| formula | space group | system | theory | remark | result |
|---|---|---|---|---|---|
| one adsorbed zirconium atom at a step with a triangular microfacet (B type) on the (111) surface of platinum | - | - | GGA-PBEsol | the adatom is metastable, as it's lower once it enters or rearranges the surface | nearest-neighbour distance to Pt at the foot of the step 2.57 Å; net Bader charge at the bottom of the step 1.65 e; magnitude of the Hirshfeld spin moment at the step's foot 0.00 μB |
| adsorbate-free Si(001)-(2×1) strained biaxially by +3.0% in the surface plane | - | neutral Bi atom on Si's site, in-plane supercell area 2.51 nm² | rev-vdW-DF2//r²SCAN+rVV10 | r2SCAN+rVV10 missed its lab check; a bare dimer is flat rather than buckled in some state; a structure isn't fully relaxed; on this stretched face a flat dimer may be lower; the reference has a trapped carrier, so it depends on that one's depth | E_seg, 9th → 1st (outermost) layer (negative if favorable) -1.88 eV |
| β-Ga2O3(-201) capped with amorphous Al2O3 | - | O atom (bonded to 3 Al at 1.76 to 1.83 Å; 2.9 Å from the defect's centre; 3.3 Å into the amorphous Al2O3 from the interface) at an O vacancy with added H (charge +3; 1.6 Å into the amorphous Al2O3 from the interface) in a stack | HSE06 ΔSCF | atoms' shifts narrowly missed their lab check; one small model of the interface; the glass has partly ordered; includes a wider rearrangement of the stack; atoms move off their sites; the passivant doesn't stay bonded at the defect | O 1s core-level shift relative to the same atom in the defect-free structure 1.24 eV |
| CdTe (cadmium telluride) | - | Mo_i, optimal growth conditions for doping, Mo at 0 eV on a chemical-potential scale where the pure element is 0 | r²SCAN+rVV10 with HSE06 band edges | a lower state may be missing; not checked against measurements | E_f(q = +2, E_F = E_VBM) 1.91 eV; E_f(q = +1, E_F = E_VBM) 2.55 eV; midgap formation energy 3.33 eV |
| GeS2 in the amorphous state | - | reaction S-S + HCl → S-Cl + H-S of one molecule with one S-S bond, at one 2.06 Å bond picked for a low transition state, with the attacked S bonded to 1 S and 1 Ge, and the leaving S to 2 S at an angle of 107° to the bond | rev-vdW-DF2 on r²SCAN+rVV10 geometries | the same calculation in r2SCAN+rVV10 missed its lab check on reaction energies; a learned potential made the glass | reaction energy relative to the gas-phase molecule and the pristine glass (negative = exothermic) 0.81 eV |
| monoclinic zirconia | P21/c | Os_Zr, charge -1, spin 1/2, about C1 symmetry, nucleus: O with 1 Os at 2.01 Å and 2 Zr at 2.01 to 2.15 Å, 2.01 Å from the atom with the most spin | HSE | - | oxygen-17 hyperfine interaction tensor eigenvalue closest to zero 2.02 MHz; ¹⁷O HFC principal value A_ii (second largest in magnitude) 4.72 MHz; largest-magnitude principal value of the ¹⁷O hyperfine tensor -15.3 MHz; core-polarization contribution to the ¹⁷O isotropic hyperfine coupling constant 3.53 MHz |
| GaAs (gallium arsenide) | - | S_As-Vac_As, total spin moment of 1 μB in the +1 charge state and 0 μB in the 0 charge state | DD-r²SCAN | one charge is never the lowest (negative U) | offset ΔQ of the potential energy curve minima for charge states +1 and 0 10.60 amu^½ Å; maximum ionic displacement between the +1 and 0 charge states 0.87 Å |
| β-Si3N4 | P63/m | Hf on Si's site next to Mg on Si's site, charge -1, spin 1/2, about Cs symmetry, nucleus: Si with 4 N at 1.69 to 1.72 Å, 1.69 Å from the atom with the most spin | DD-PBE0 on HSE06 geometries | - | N↑ − N↓ in the atom's Voronoi cell 0.009 electrons |
| a Ga vacancy near the interface of pseudomorphic Al0.25Ga0.75N on GaN(0001) | - | 4.2 Å into the Al0.25Ga0.75N from interface 1, the Ga face, (0001), of GaN against Al0.25Ga0.75N, at a site bonded to 4 N | r²SCAN | one site in one model; the defect moves or rebonds away from this site; a broken-symmetry spin state; the same calculation in HSE06 missed its lab check | effective Hubbard correlation energy U of the defect at charge +1 0.33 eV |
| the aqueous cleavage of the Si-N bond of SiF2-NH in the ring SiF2NH(SiH2NH) (a cluster model of silicon nitride) by water | - | 3 further explicit waters, in pure water, associative path | LC-ωPBE-D3(BJ)/SMD//B3LYP-D4 | this method missed its lab check | free energy of the pre-reaction complex with respect to the isolated reactants at 25 °C 24.8 kJ/mol; G(TS1) − G(separated reactants) for Si–O formation at 25 °C 29.1 kJ/mol; free energy of intermediate 1 (adduct) at 25 °C with respect to the separated reactants 20.4 kJ/mol; free energy of the second transition state (3 hydrogen transfers) with respect to the isolated reactants at 25 °C 22.1 kJ/mol; relative Gibbs energy of the adduct INT2 (25 °C, separated reactants as zero) -71.4 kJ/mol; free energy of the third transition state (Si-N bond breaking) with respect to the isolated reactants at 25 °C -69.2 kJ/mol |
| zinc blende Al0.67Sc0.33N with Hf on 4.17% of the cation sites and C on 4.17% of the anion sites | - | stress-free, one quasi-random Al30Sc16Hf2C2N46 cell | r²SCAN | not checked against measurements | energy relative to the wurtzite phase 124.5 meV per formula unit |
| Al3Y | P63/mmc | C_i-Vac_Y | r²SCAN + defect scattering theory | not checked against measurements; probably only metastable against splitting into two defects; another form has nearly the same energy | direction-averaged residual resistivity per atomic percent in the dilute limit 51.0 μΩ cm per at.%; dilute-limit defect resistivity per at.% for current along a 66.4 μΩ cm per at.%; Δρ_0,c per at.% in the dilute limit 20.1 μΩ cm per at.% |
| InAlP2 (P-4m2) with a substitutional Be concentration of 3.4×10²⁰/cm³ (3.12% of In lattice sites) | - | ordered alloy supercell, periodic charge-neutral doping, pristine r2SCAN lattice constants | r²SCAN | the same calculation in HSE06 missed its lab check | relative change in the optical effective mass due to spin-orbit coupling for the undoped host at the same hole density in the rigid-band approximation 3 % |
| wurtzite GaN | P63mc | Tc on Ga's site, charge +2, spin 1, about C3v symmetry, nucleus: Ga with 4 N at 1.93 to 2.03 Å, 3.26 Å from the atom with the most spin, mean of 3 alike | HSE | the isotropic part lacks core polarization | gallium-69 contact hyperfine constant 19.5 MHz; b(⁶⁹Ga) (axial hf term, A∥ = a + 2b) 3.00 MHz |
| gas-phase addition Mo((CH3)3CN)2Cl2 + HI → Mo((CH3)3CNH)((CH3)3CN)Cl2I | - | - | ωB97M-V//ωB97X-D3(BJ) | not checked against measurements | H(TS) − H(separated reactants) at 298 K on the singlet (S = 0) surface 12.5 kJ/mol |
| α-cristobalite SiO2(101) slab with 4.9 single Si–OH groups per square nanometer of surface | - | reaction O-SiCl3* + N2H4 → O-SiCl2(NHNH2)* + HCl (co-reactant's ligand exchange; following O-H* + SiCl4 → O-SiCl3* + HCl; the grafted Si is bonded to one O of the surface), A_cell = 1.63 nm² | transition-state theory on rev-vdW-DF2//r²SCAN+rVV10 | r2SCAN+rVV10 missed its lab check on barriers; a lower path may exist; the products lie above the transition state | log_10 r for barrier crossing from the gas phase (r in s⁻¹ per unoccupied site, p = 1 Torr, T = 300 °C) 4.3; log_10 r for barrier crossing from the gas phase (r in s⁻¹ per unoccupied site, p = 1 Torr, T = 400 °C) 3.8; log10 k for the surface reaction of the adsorbed reactant (k in s⁻¹, 100 °C) 5.9; log10 k for the surface reaction of the adsorbed reactant (k in s⁻¹, 200 °C) 7.2; log10 k for the surface reaction of the adsorbed reactant (k in s⁻¹, 300 °C) 8.1; log10 k for the surface reaction of the adsorbed reactant (k in s⁻¹, 400 °C) 8.7 |
| the aqueous cleavage of the Zr-O bond of ZrF3-OSi(OH)3 (a cluster model of a silicate of Zr) by HF with H3O⁺ | - | 3 further explicit waters, etchant at 1 mol/L, its parts already together, a path on which the metal first binds the new group | ωB97M-V/SMD//B3LYP-D4 | this method missed its lab check; the metal has fewer neighbors than in many solids, so may react far more easily than its film; the metal may hold too few waters; ωB97M-V's barriers on metals are below measured ones; forms with a further bridge, which can be much lower, were left out | gas-phase electronic contribution to the activation free energy at 25 °C 30.9 kJ/mol; continuum solvation correction ΔΔG_solv to the free-energy barrier at 25 °C -7.7 kJ/mol; zero-point energy contribution to the Gibbs free energy of activation at 25 °C 1.3 kJ/mol; thermal enthalpy correction to ΔG‡ (excluding ZPE) at 25 °C -0.8 kJ/mol; entropic barrier −TΔS‡ at 25 °C 3.1 kJ/mol |
| fluorinated α-Al2O3 (1-102) with terminal and bridging F coverages of 8.2 and 8.2 nm⁻² | - | recoil ejection of AlF from the surface, kick away from the surface along its normal, on AlF as a whole, 3 Al-O and 2 Al-F anchoring bonds, Al 1.57 Å below the topmost atom, 1.22 nm² cell, 0 K | r²SCAN+rVV10 on r²SCAN geometries | not checked against measurements | frozen-fragment dissociation energy for loss of neutral AlF 11.31 eV |
| free-standing rutile (P42/mnm) TiO2(110) slab with 6 cation layers | - | (2×1) slab cell, clean, 1 Sr-for-Ti substitution and 1 V_O per 38 Å² surface unit cell, dopants in the surface cation plane | one-shot HSE06 on r²SCAN+rVV10 orbitals and geometries | not checked against measurements; the k-mesh can miss a band edge | dopant-side surface ionization potential 7.18 eV; ionization energy at the surface far from the dopants 8.33 eV |
| amorphous In-Ga-Zn-O (In:Ga:Zn = 3:2:1) | - | O atom (of a hydroxyl; neighbours Zn at 1.97 Å (which has 5 O), Zn at 2.16 Å (4 O), In at 2.22 Å (6 O); H at 0.984 Å; 0.98 Å from the defect) at interstitial H (charge +1; as a hydroxyl; nearest metals Zn at 2.4 Å, In at 2.5 Å, Zn at 2.5 Å, Ga at 2.6 Å and Zn at 2.7 Å), broadening of 1 eV, energy axis shifted so the ZnO peak matches experiment | LAK with a full core hole on r²SCAN geometries | such values missed their lab check; a learned potential made the glass | X-ray absorption onset E_onset at the O K edge (0.25 Mb criterion) 533.79 eV; O K-edge absorption centroid position in the 528–548 eV window 539.38 eV; photon energy hν of the single maximum in the O K-edge photoabsorption cross-section 537.8 eV |
| substitutionally doped 2H-MoS2 (P63/mmc, Ti on Mo, site fraction 12.5%, N_Ti = 2.3×10²¹ cm⁻³) | - | layered crystal in bulk form, neutral dopant superlattice, r2SCAN+rVV10 cell parameters of the undoped host, SOC excluded | LAK on r²SCAN+rVV10 geometries | the same calculation in HSE06 missed its lab check | calculated change in the gap between the host-like VBM and CBM on doping -0.304 eV |
| reaction Ir(hfac)(CO)2* → Ir(CO)2* + hfac* on Ir(211) precovered with 7.7 NH per nm² | - | 1.82 nm² cell, hfac: hexafluoroacetylacetonate | r²SCAN+rVV10//rev-vdW-DF2 | the same calculation in rev-vdW-DF2 missed its lab check on clean surfaces' barriers; an adsorbed state may be short-lived; it may split as it lands; the barrier may be far too high, as the path may not begin at the reactant's lowest pose; DFT didn't follow the whole path | forward activation barrier from the adsorbed reactant 0.89 eV |
| gaseous Ga(OH)2 | - | name: dihydroxogallium | G0W0@ωB97X-D3(BJ)//ωB97X-D3(BJ) | not checked against measurements | IE of occupied level 1, numbered from the top with degenerate levels merged 8.8 eV; IE of occupied level 2, numbered from the top with degenerate levels merged 11.5 eV; IE of occupied level 3, numbered from the top with degenerate levels merged 12.1 eV; IE of occupied level 4, numbered from the top with degenerate levels merged 12.9 eV; IE of occupied level 5, numbered from the top with degenerate levels merged 13.0 eV; IE of occupied level 6, numbered from the top with degenerate levels merged 13.8 eV |
| Hf0.5Zr0.5O2 (polar orthorhombic Pca2₁) doped with Tb on 6.25% of the cation sublattice and charge-balanced by vacancies on 1.56% of O sites | - | mechanically free, single Hf15Zr15Tb2O63 SQS, monodomain, long axis as 1, polarization as 3, sign of P taken from the fluorite reference | LDA | not checked against measurements | elastic constant C11 393 GPa; elastic constant C22 387 GPa; elastic constant C33 375 GPa; elastic constant C23 132 GPa; elastic constant C13 132 GPa; elastic constant C12 165 GPa |
| Rh(acac)(cod)/NH3 thermal ALD process for Rh on Rh(211) | - | doses: 10 Pa for 2 s then 100 Pa for 10 s, with 5 s purges, acac: acetylacetonate, cod: 1,5-cyclooctadiene | a mean-field microkinetic model on rev-vdW-DF2 (worse than guessing on published processes) | this model missed its lab check; every site acts as a step edge in the model; the precursor already loosens a ligand as it lands; the model has no sink for the precursor's carbon, so any that stays limits growth; self-limited growth | net Rh loading per cycle at T = 400 °C 1.2 atoms/nm² |
| amorphous In-Ga-Zn-O (In:Ga:Zn = 1:2:1) | - | Ga atom (bonded to 4 O; 3.59 Å from the defect) at an O vacancy (charge 0; the missing O was bonded to 1 In and 2 Ga; nearest metals Ga at 1.4 Å, Ga at 1.5 Å, In at 3.3 Å, In at 3.4 Å and Ga at 3.5 Å) | r²SCAN | not checked against measurements; a learned potential made the glass; includes a lasting rearrangement of the glass; with the core hole its sign may differ | Ga 1s XPS binding energy shift (initial-state approximation) referenced to the mean of all Ga sites in the defect-free film -0.20 eV; initial-state Ga 1s core-level shift (CLS) from the same atom's binding energy in the pristine structure 0.02 eV |
| (0001)-oriented AlN with three-quarters of a monolayer of fluorine atoms, referenced to the topmost aluminum layer | - | C atom (bonded to 3 H and In; C-In 2.14 Å) of intact adsorbed InMe3, at a coverage of 1.00/nm² | r²SCAN on r²SCAN+rVV10 geometries | the slab has an unscreened polarization field; partly dissociated, with a bond stretched by over 18%; at best metastable, as a reacted form is lower; a bond of the surface opens | ground-state Bader charge of C -0.61 e; final-state Bader charge of C, including the core-hole charge -1.37 e; extra electrons in the adsorbate's Bader volumes with the core hole relative to the ground state (overestimate of charge transfer) 0.16 |
| RuAl (ruthenium aluminide) | Pm-3m | step kink (step edge ∥ [1-11]) on the (110) surface, unreconstructed (6 5 -2) vicinal slab, 8.6 Å between kinks, 8.0 Å terraces, kink with a deficit of 0.5 Al atoms relative to the crystal and its terraces, 8-fold coordinated Al (neighbours within 3.09 Å) | GGA-PBEsol | - | outward displacement from the bulk position normal to the vicinal surface -0.09 Å; average bond length change relative to bulk -0.9 % |
| gaseous RuEt(CO) | - | name: carbonyl(ethyl)ruthenium | G0W0@ωB97X-D3(BJ)//ωB97X-D3(BJ) | not checked against measurements | IE of occupied level 13, numbered from the top with degenerate levels merged 15.4 eV; IE of occupied level 14, numbered from the top with degenerate levels merged 15.8 eV; IE of occupied level 15, numbered from the top with degenerate levels merged 17.8 eV; IE of occupied level 16, numbered from the top with degenerate levels merged 20.2 eV; IE of occupied level 17, numbered from the top with degenerate levels merged 24.5 eV; IE of occupied level 18, numbered from the top with degenerate levels merged 33.3 eV |
| reactant complex of the gas-phase addition Nb((CH3)3CN)(N(CH3)2)3 + BH3 → NbH(BH2NC(CH3)3)(N(CH3)2)3 | - | multiplicity = 1 | ωB97M-V//ωB97X-D3(BJ) | not checked against measurements | enthalpy minus the summed enthalpies of the isolated reactants, all at 298 K -193.2 kJ/mol |
| InP (indium phosphide) | F-43m | ordered Si-for-In substitution (1 per 8 In sites), neutral In7SiP8 supercell, space group F-43m, (111)[11-2] shear, all other stress components relaxed | GGA-PBEsol | - | Cauchy shear stress at 1.4% shear strain 0.23 GPa; Cauchy shear stress at 3.5% shear strain 0.54 GPa; Cauchy shear stress at 7% shear strain 0.97 GPa; Cauchy shear stress at 10.5% shear strain 1.33 GPa; Cauchy shear stress at 14% shear strain 1.72 GPa; Cauchy shear stress at 17.5% shear strain 2.10 GPa |
| amorphous ternary oxide containing indium and gallium in a mole ratio of 1 to 5 | - | O atom (neighbours Ga at 1.89 Å (which has 4 O), Ga at 1.90 Å (4 O), Ga at 2.02 Å (4 O); 1.98 Å from the defect) at an O vacancy (charge 0; the missing O was bonded to 3 Ga; nearest metals Ga at 1.5 Å, Ga at 1.7 Å, Ga at 1.9 Å, Ga at 3.6 Å and Ga at 3.6 Å) | LAK ΔSCF on r²SCAN geometries | not checked against measurements; a learned potential made the glass | ΔE_B(O 1s) with respect to the pristine-film O average -0.19 eV |